Rb3CoO3Br in P63/m by r²SCAN+U => calculated smallest direct gap 1.64 eV
ThTi2N4 in P21 by r2SCAN => calculated smallest direct gap 1.46 eV
Cs4Ti2Si2S11 in P1, NSP calculation by r²SCAN+rVV10 => calculated smallest direct gap 0.78 eV
TlAlSi2S6 in P1 by HSE06 => calculated smallest direct gap 4.20 eV
Rb2Te2 in Pbam by HSE06 => calculated smallest direct gap 1.74 eV
CsMo3O8 in P-3m1 by r²SCAN+U => calculated smallest direct gap 2.60 eV
Sr2FeO4 in C2/m by r²SCAN+U => calculated smallest direct gap 2.75 eV
C4H2S4 in P1 by HSE06 => calculated smallest direct gap 1.34 eV
MnCuSeAt in P3m1 by HSE06 => calculated smallest direct gap 2.42 eV
Tl2SnS3 in P21/m by HSE06 => calculated smallest direct gap 1.34 eV [experiment: Tl2SnS3 (monoclinic, C2/m): band gap = 1.44 eV]
K3LaBi2 in Ibam by HSE06 => calculated smallest direct gap 1.09 eV
LiOH·2H2O in Ama2 by HSE06 => calculated smallest direct gap 6.62 eV
SnP2S6 in P312 by HSE06+D3 => calculated smallest direct gap 2.11 eV, density 3.16 g/cm^3, energy relative to competing phases 6 meV/atom
LiOsO4 in C2/m by HSE06 => calculated smallest direct gap 1.47 eV
Be2(BO3)Cl in R-3c by HSE06 => calculated smallest direct gap 7.41 eV
Na2LiVO4 in Pc by PBE => calculated smallest direct gap 3.93 eV